According to r2SCAN+rVV10, Pd2InSb3 (space group P21) (spin-restricted) has a ρ of 8.39 g/cc, a cohesion energy of 3.66 eV atom⁻¹ and a N(E_F) of 0.279 per eV per atom.
At the r2SCAN+rVV10 level, NiCoMoS4 (space group P3m1) shows a V/N of 15.7 Å3/atom.